Simulation summary

r²SCAN+rVV10 with HSE06 band edges run on Pnma SrH2(011) on I-42d CuInS2(101) finished: VBO (SrH2 relative to CuInS2) = -1.10 eV, CBO (SrH2 relative to CuInS2) = 1.93 eV
r²SCAN+rVV10 with HSE06 band edges run on xenon(111) with a cadmium fluoride (111) overlayer finished: VBO (CdF2 relative to Xe) = -1.55 eV, CBO (CdF2 relative to Xe) = -3.30 eV
HSE06+SOC run on indium arsenide/Zn0.5Cd0.5Se0.6875Te0.3125 heterojunction on InAs(110) (remark: this method failed a lab check: barrier for electrons) finished: CBO (Zn0.5Cd0.5Se0.6875Te0.3125 relative to InAs) = 0.536 eV
r²SCAN+rVV10 run on nickel arsenide (10-10) on La2BiO2(101) finished: interface separation energy = 1.06 J/m², shortest film–substrate distance = 1.88 Å, Φ(NiAs) − Φ(La2BiO2) = 3.22 eV
r²SCAN+rVV10 run on germanium selenide (100) on beryllium aluminate (010), coincidence cell 2 finished: interface separation energy = 0.582 J/m², shortest film–substrate distance = 2.00 Å, interfacial dipole = 0.0680 eV
r²SCAN run on interface between gallium and InGaP2(110) finished: interface energy = 0.611 J/m²
r²SCAN+rVV10 run on palladium(100) on YAG(100) (remark: this method failed a lab check: work of separation) finished: interface separation energy = 1.35 J/m²
r²SCAN+rVV10 with HSE06 band edges run on barium telluride (100) with a SrZrN2(10-14) overlayer finished: VBO (SrZrN2 relative to BaTe) = 0.267 eV, CBO (SrZrN2 relative to BaTe) = -0.629 eV
HSE06 with spin-orbit coupling where it matters, over all directions run on ordered Ga0.5Al0.5P [P-4m2, No. 115] finished: average electron effective mass = 0.45 m₀
HSE06+SOC run on In0.25Ga0.75P/GaAs0.3125P0.6875 heterojunction on GaAs0.5625P0.4375(001) finished: CBO (GaAs0.3125P0.6875 relative to In0.25Ga0.75P) = -0.0412 eV, VBO (In0.25Ga0.75P relative to GaAs0.3125P0.6875) = -0.191 eV, computed bandgap of In0.25Ga0.75P = 2.16 eV, computed bandgap of GaAs0.3125P0.6875 = 1.93 eV
a dielectric-dependent hybrid+SOC run on β-Al1.25Ga0.75O3/β-Al0.5Ga1.5O3 heterojunction on β-Al0.5Ga1.5O3(−201) (remark: this method failed a lab check: barrier for holes) finished: VBO (β-Al1.25Ga0.75O3 relative to β-Al0.5Ga1.5O3) = -0.243 eV
r²SCAN+rVV10 with HSE06 band edges run on F-43m InAs(100) on Pnma YCuS2(100) finished: VBO (InAs relative to YCuS2) = 1.06 eV, CBO (InAs relative to YCuS2) = -1.30 eV